compound  symmetry  case  theory  remark  result
CN adsorbed on Ni/Si-terminated NiSi(111)  -  periodic surface cell of 1.16 square nanometres  RPBE//rev-vdW-DF2  not checked against measurements; the surface itself rearranges  coverage-dependent average formation energy per adsorbate, θ = 8.6 nm⁻², relative to CH4, NH3 and H2 in the gas phase 3.17 eV; coverage-dependent average formation energy per adsorbate, θ = 10.4 nm⁻², relative to CH4, NH3 and H2 in the gas phase 3.44 eV
clean Ru(0001) surface  -  HfCl4 adsorbed on a full inhibitor layer of aniline (bound by aniline → C6H6N* + ½ H2; 1.9 per nm²), in-plane cell area 1.57 nm², pressure of the gas 10 Pa  transition-state theory on rev-vdW-DF2//r2SCAN+rVV10  not checked against measurements; with estimated vibrations  log10 θ_eq of the intact molecule at 250 °C, neglecting reactions 0.0
alpha-Si3N4  -  phosphorus incorporated on the nitrogen sublattice, Wyckoff position 6c, coordinated by 3 Si at an average distance of 1.73 Å  HSE  -  highest stable charge state 2 e; lowest stable net charge -2 e
InGaZnO4 in the amorphous phase  -  Zn atom (bonded to 4 O; 2.97 Å from the defect) at an O vacancy (charge +2; the missing O was bonded to 1 Ga and 2 Zn; nearest metals Zn at 2.3 Å, Zn at 3.0 Å, Ga at 3.4 Å, Zn at 3.5 Å and Ga at 3.6 Å)  HSE06 on r2SCAN geometries  such values missed their lab check; a learned potential made the glass; includes a lasting rearrangement of the glass  nuclear quadrupole coupling constant C_Q of ⁶⁷Zn 33.7 MHz
(101) surface of α-cristobalite SiO2 with a single-silanol density of 4.9 nm⁻²  -  ordered monolayer of the silanetriol C11H26O3Si (O-H* + R-Si(OH)3 → O-Si(OH)2R* + H2O, R = undecyl), 1-molecule cell, 2.45 molecules/nm²  rev-vdW-DF2  the silanes aren't cross-linked  number of gauche defects in the chains 1 per cell; mean molecule–substrate bond count 1 per molecule; adsorbate silicon to surface oxygen bond length 1.66 Å
isolated neutral S–Mn atom pair  -  lowest-lying state found, taken as positive with the positive pole at Mn  scalar-relativistic r2SCAN  -  dipole moment μ at an interatomic distance of 0.5 Å 4.04 D; dipole moment μ at an interatomic distance of 0.6 Å 3.25 D; dipole moment μ at an interatomic distance of 0.7 Å 2.17 D; dipole moment μ at an interatomic distance of 0.8 Å 2.50 D; dipole moment μ at an interatomic distance of 0.9 Å 2.20 D; dipole moment μ at an interatomic distance of 1 Å 2.13 D
substrate-free Hf0.5Zr0.5O2 film 6 cation layers thick, cut parallel to the (101) plane of the tetragonal P42/nmc crystal  -  indexed on a 3.6 × 3.6 × 5.2 Å cell, Hf and Zr in alternate planes, bare, doped with 1 Ge for Hf per 45 Å² cell, dopants in the outermost cation layer  one-shot HSE06 on r2SCAN+rVV10 orbitals and geometries  not checked against measurements; the k-mesh can miss a band edge  vacuum level on the side nearer the dopants minus the valence band edge energy 7.74 eV; ionisation potential of the surface furthest from the dopants 7.78 eV; electron affinity (EA) at the face closest to the dopants 2.24 eV; electron affinity (EA) at the face farther from the dopants 2.27 eV; calculated E_gap (counting any surface states) 5.5 eV
amorphous HfO2 with 6.7 OH per nm²  -  F atom (bonded to Cl; one of 2 alike) of intact adsorbed ClF3, coverage 0.84 per nm²  PBEsol ΔSCF on r2SCAN+rVV10 geometries  its lab check passed, but had no case like this; one small patch, and a learned potential made the glass; at best metastable, as a reacted form is lower; less sure, as electrons probably drifted into a level that the hole pulls down  E_B(F 1s) (adsorbate-free surface E_vac = 0, calibrated to one experimental line) 688.62 eV
GaN  -  ruthenium interstitial  r2SCAN with HSE06 band edges  a lower state may be missing; less sure for a partly filled d or f shell; a charge may not be stable; an unsure finite-size correction; the host's gap may be too narrow  E(3+/2+) - E_VBM 0.15 eV; E_CBM - E(3+/2+) 3.06 eV
α-GeTe  R3m  interstitial C  r2SCAN+rVV10 with HSE06 band edges  a lower state may be missing; this method missed its lab check  highest stable charge state 0.00 e; lowest stable net charge -2 e
isolated neutral F–Al atom pair  -  ΔE = E_pair − ΣE_atom, lowest electronic state identified  scalar-relativistic LDA  not checked against measurements  potential energy of interaction with the atoms 0.8 Å apart 73.75 eV; potential energy of interaction with the atoms 0.9 Å apart 39.54 eV; potential energy of interaction with the atoms 1 Å apart 18.68 eV; potential energy of interaction with the atoms 1.1 Å apart 6.464 eV; potential energy of interaction with the atoms 1.2 Å apart -0.540 eV; potential energy of interaction with the atoms 1.3 Å apart -4.449 eV
the reaction Rh(C2H4)2(Cp)* → Rh(C2H4)(Cp)* + C2H4* on Rh(111) precovered with 1.3 (Cp) per nm²  -  1.57 nm² cell  rev-vdW-DF2  -  transition-state Rh–C bond length for the bond being broken 3.37 Å; transition-state imaginary-mode wavenumber with immobile slab atoms, sign dropped 32 1/cm; net Bader charge of the adsorbate at the transition state -0.12 e; ΔZPE‡ (forward) -0.08 eV
clean Ir(111) surface  -  surface Ir atom (bonded to 9 Ir, and to S of the adsorbate; 0.1 Å above the adsorbate-free surface's top heavy atom; one of 3 alike) beside reacted COS (split into CO (on Ir) and S (on Ir)), 0.98 nm⁻² coverage  RPBE ΔSCF on r2SCAN+rVV10 geometries  its lab check passed, but had no case like this; other products may be lower  Fermi-referenced Ir 4f7/2 XPS binding energy calibrated to a single measured peak 60.53 eV; Ir 4f7/2 binding energy shift relative to the substrate peak -0.28 eV
hexagonal SiC  P63mc, no. 186  γ-line for a rigid shift of 1/3[1-100] on the (0001) plane, 6H stacking, cut between the closely spaced atomic planes (glide set)  PBEsol on r2SCAN geometries  not checked against measurements  unstable stacking fault energy γ_usf with relaxation only normal to the slip plane 2969 mJ/m²; γ-surface energy at the full slip vector, atoms relaxed only perpendicular to the slip plane 3.0 mJ/m²
reaction Co(tmeda)Cl* → Co(tmeda)* + Cl* on Si-terminated CoSi2(111)  -  tmeda: tetramethylethylenediamine  rev-vdW-DF2  this method missed its lab check; no saddle was found on the path  barrier along the proposed path, relative to the adsorbed reactant 0.10 eV
non-crystalline Ta2O5 with 4.7 surface OH groups per square nanometer  -  MoO2Cl2 adsorbed on a full inhibitor layer of butylphosphonic acid (bound by BuPO3H2 + OH* → PC4H10O3* + H2O; 4.7 per nm²), less one molecule per cell,, in-plane cell area 1.27 nm², pressure of the gas 10 Pa  transition-state theory on HSE06-D3(BJ)//r2SCAN+rVV10  not checked against measurements; one patch of a glass that a learned potential made; the reference layer relaxed to a lower form; the slab has a lower form; with estimated vibrations  log10 θ_eq of the intact molecule at 400 °C, neglecting reactions -4.1
Ga2O3 in the amorphous phase  -  Ga atom (bonded to 5 O at 1.91 to 1.93 Å), quenched sample no. 2, free of defects  LAK on r2SCAN geometries  such values missed their lab check; a learned potential made the glass  ⁷¹Ga quadrupole coupling C_Q (eQV_zz/h) 14.9 MHz
tausonite (SrTiO3)  -  germanium incorporated on the strontium sublattice  r²SCAN  -  Q_Bader(Ge), q = +2 2.39 e; Q_Bader(Ge), q = 0 1.34 e
CH3 adsorbed on Si(100)-(2×1), with one OH and one H on each dimer, and every OH on the same side of the row  -  coverage 0.85 per nm², reacted: CH4 (with H from the surface, unbound)  HSE06-D3//r2SCAN+rVV10  not checked against measurements; other products may be lower  reactive adsorption energy relative to the gas-phase molecule (negative = exothermic) -1.50 eV
amorphous indium-zinc oxide (1:3 In:Zn)  -  O atom (bonded to 2 In and 3 Zn; 2.70 Å from the defect) at an O vacancy (charge +2; the missing O was bonded to 2 In and 2 Zn; nearest metals In at 2.2 Å, Zn at 2.5 Å, Zn at 2.5 Å, In at 2.7 Å and In at 3.2 Å)  LAK on r2SCAN geometries  such values missed their lab check; a learned potential made the glass  ¹⁷O quadrupole coupling C_Q (eQV_zz/h) 1.63 MHz
H elimination from cyclo[C(CH2)CHCHCHCH]* to give cyclo[C(CH)CHCHCHCH]* + H* on the Si-terminated (011) face of PtSi (b < a < c)  -  -  harmonic transition-state theory on r2SCAN+rVV10//rev-vdW-DF2  the same calculation in rev-vdW-DF2 missed its lab check on barriers  lg(k_fwd/s⁻¹) at 200 °C -7.5; lg(k_fwd/s⁻¹) at 300 °C -3.8; lg(k_fwd/s⁻¹) at 400 °C -1.2; log10 of the reverse rate constant in s⁻¹ at 300 °C, per site at unit coverages -0.3; log10 γ at 300 °C, γ = reaction probability per gas-surface collision 0.0
bare α-Al2O3(0001)  -  surface Al atom (bonded to 3 O, and to Cl of the adsorbate; 0.4 Å above the adsorbate-free surface's top heavy atom) beside reacted Si2Cl6 (split into Cl5Si2 (on Al and O) and Cl (on Al)), coverage 0.73 per nm²  PBEsol ΔSCF on r2SCAN+rVV10 geometries  its lab check passed, but had no case like this; its calibration, in a metal, may not carry over; other products may be lower  E_B(Al 2p3/2) (adsorbate-free surface E_vac = 0, calibrated to one experimental line) 79.14 eV
W/TaN/W trilayer of bcc W(110) and Ta-terminated rock-salt TaN(111), 11 atomic planes thick  -  bottom-up layer order, 6:5:6 surface meshes in the common cell, largest strain 1.3%, in-plane misorientation of close-packed rows 19° between layers 1 and 2 and 19° between layers 2 and 3  r²SCAN  an idealized interface  Bader charge per area on the lower W (positive = electron loss) -2.5 e/nm²; TaN net Bader charge per unit interface area 5.0 e/nm²; areal Bader charge density of the top W -2.5 e/nm²
monolayer of MoS2, then modified (added O: 0.7 per nm²)  -  recoil ejection of O from the surface, T = 0 K, cell area A = 1.40 nm², E_recoil = 4.231 eV, outward and ⊥ surface, outermost O bound to 1 surface S, single trajectory  r2SCAN molecular dynamics  -  m(O) within the atomic spheres at t = 8.63 fs 0.00 μB; m(O) within the atomic spheres at t = 27.52 fs 1.34 μB; m(O) within the atomic spheres at t = 48.52 fs 1.48 μB; m(O) within the atomic spheres at t = 72.52 fs 1.54 μB